## amorphous-phase MgSiO3, one triplet O2 molecule, at one cell's bottleneck, in a ring of 3 Mg, 2 Si and 5 O atoms, centred 1.54 Å from the nearest atom of the undisturbed glass, closest contact O to Mg 1.97 Å, at the transition state
r2SCAN+rVV10 results
remark: a learned potential made the glass; bonds of the glass change; the search can miss sites where the gas takes an electron or reacts; the gas is partly an ion, which semilocal DFT favours; a lower path may be missing
net charge of the molecule from Bader analysis: -0.37 e
integrated spin density on the molecule divided by the free-molecule value: 0.82
molecular bond length: 1.265 angstrom
displacement of the most displaced atom of the amorphous host: 0.97 angstrom
strain energy E_strain of the host glass: 1.52 eV

## amorphous-phase In2O3, one H2 molecule, at one cell's bottleneck, in a ring of 4 In and 4 O atoms, centred 1.42 Å from the nearest atom of the undisturbed glass, closest contact H to O 1.79 Å, at the transition state
r2SCAN+rVV10 results
remark: a learned potential made the glass; for the intact gas, which may also react with the glass
net charge of the molecule from Bader analysis: -0.04 e
molecular bond length: 0.759 angstrom
displacement of the most displaced atom of the amorphous host: 0.68 angstrom
strain energy E_strain of the host glass: 0.71 eV

## amorphous-phase SnO2, one H2O molecule, at one cell's bottleneck, in a ring of 5 Sn and 5 O atoms, centred 0.96 Å from the nearest atom of the undisturbed glass, closest contact H to O 1.33 Å, at the transition state
r2SCAN+rVV10 results
remark: a learned potential made the glass; bonds of the glass change; for the intact gas, which may also react with the glass; the barrier is only a lower bound for its path
net charge of the molecule from Bader analysis: -0.05 e
r_max (longest bond in the molecule): 1.030 angstrom
displacement of the most displaced atom of the amorphous host: 2.03 angstrom
strain energy E_strain of the host glass: 2.45 eV
residual E_strain (gas removed): 0.17 eV

## amorphous GeO2, one triplet O2 molecule, at one cell's bottleneck, in a ring of 8 Ge and 8 O atoms, centred 1.44 Å from the nearest atom of the undisturbed glass, closest contact O to O 2.57 Å, at the transition state
r2SCAN+rVV10 results
remark: a learned potential made the glass; bonds of the glass change; the search can miss sites where the gas takes an electron or reacts; the barrier is only a lower bound for its path
net charge of the molecule from Bader analysis: -0.04 e
integrated spin density on the molecule divided by the free-molecule value: 0.98
molecular bond length: 1.224 angstrom
displacement of the most displaced atom of the amorphous host: 1.32 angstrom
strain energy E_strain of the host glass: 0.91 eV

## amorphous-phase Zr2Al2O7, one H2 molecule, at one cell's bottleneck, centred 1.78 Å from the nearest atom of the undisturbed glass, closest contact H to O 1.82 Å, at the transition state
r2SCAN+rVV10 results
remark: a learned potential made the glass; for the intact gas, which may also react with the glass; the gas only turns or shifts at the saddle
net charge of the molecule from Bader analysis: -0.07 e
molecular bond length: 0.755 angstrom
displacement of the most displaced atom of the amorphous host: 0.62 angstrom
strain energy E_strain of the host glass: 0.68 eV

## Si-rich a-SiN:H with 13 at.% H (Si52N56H16 model), one H2 molecule, at one cell's bottleneck, in a ring of 6 Si and 4 N atoms, centred 1.81 Å from the nearest atom of the undisturbed glass, closest contact H to N 1.81 Å, at the transition state
r2SCAN+rVV10 results
remark: the glass is a bond-switching model
net charge of the molecule from Bader analysis: -0.07 e
molecular bond length: 0.755 angstrom
displacement of the most displaced atom of the amorphous host: 0.32 angstrom
strain energy E_strain of the host glass: 0.32 eV

## amorphous-phase TiSi2O6, one CH4 molecule, at one cell's lowest site, centred 2.75 Å from the nearest atom of the undisturbed glass, closest contact H to O 2.48 Å, at rest
r2SCAN+rVV10 results
remark: a learned potential made the glass; bonds of the glass change; counted from a lower form of the glass
net charge of the molecule from Bader analysis: 0.01 e
r_max (longest bond in the molecule): 1.091 angstrom
displacement of the most displaced atom of the amorphous host: 0.76 angstrom
strain energy E_strain of the host glass: 0.10 eV

## amorphous HfO2, one triplet O2 molecule, at one cell's lowest site, centred 1.98 Å from the nearest atom of the undisturbed glass, closest contact O to O 2.16 Å, at rest
r2SCAN+rVV10 results
remark: a learned potential made the glass; the search can miss sites where the gas takes an electron or reacts; the gas is partly an ion, which semilocal DFT favours; some of the gas's spin passes to the glass
net charge of the molecule from Bader analysis: -0.37 e
integrated spin density on the molecule divided by the free-molecule value: 0.76
molecular bond length: 1.261 angstrom
displacement of the most displaced atom of the amorphous host: 0.28 angstrom
strain energy E_strain of the host glass: 0.57 eV

## amorphous ZnSnO3, one H2O molecule, at one cell's lowest site, centred 2.42 Å from the nearest atom of the undisturbed glass, closest contact H to O 1.71 Å, at rest
r2SCAN+rVV10 results
remark: a learned potential made the glass; for the intact gas, which may also react with the glass; the energy may include a settling of the glass; a lower site may be missing
net charge of the molecule from Bader analysis: -0.02 e
r_max (longest bond in the molecule): 0.995 angstrom
displacement of the most displaced atom of the amorphous host: 0.49 angstrom
strain energy E_strain of the host glass: 0.50 eV